Task: estimate the r²SCAN on HSE06 geometries result for the Os$_{Zr}$ defect in m-ZrO$_{2}$ (charge +3, spin 1/2, about C1 symmetry, nucleus: Zr with 7 O at 2.04 to 2.30 Å, 3.48 Å from the atom with the most spin) (remark: hardly checked against measurements for such a metal; the isotropic part lacks core polarization; in a test radical the isotropic part was over 25% off the all-electron value).
Answer: ⁹¹Zr dipolar hyperfine term T (A∥ = a$_{iso}$ + 2T) -2.20 MHz